* monoclinic double perovskite Sr2YbNbO6: HSE06+D3 computed least direct gap 4.96 eV
* tenorite (CuO): optB86b-vdW spin moment of Cu 0.00 μB [experiment: ordered moment 0.65 μB (for Cu)]